First-principles data

When Sc4Ni3In in #166 is calculated with DFT-PBEsol, the average DOS within approximately ±0.2 eV of the Fermi level is 0.645 states/eV per atom, the isotropic shear modulus μ (Hill approximation) is 38.25 GPa, the VRH-averaged elastic modulus E is 102.3 GPa, the elastic stiffness coefficient c11 is 156.4 GPa, the elastic stiffness coefficient c12 is 90.00 GPa and the elastic stiffness coefficient c13 is 70.32 GPa. We ran DFT-PBEsol on CoPdNi4 in #12 (+3% uniaxial strain parallel to [100]) and found that its average DOS within approximately ±0.2 eV of the Fermi level is 1.367 states/eV per atom, its spin polarization P close to the Fermi level is -76.53 %, its maximum site-projected spin moment is 1.848 μ_B, its strain energy per atom is 5.350 meV atom⁻¹ and its σ (uniaxial, tension positive) is 5.357 GPa.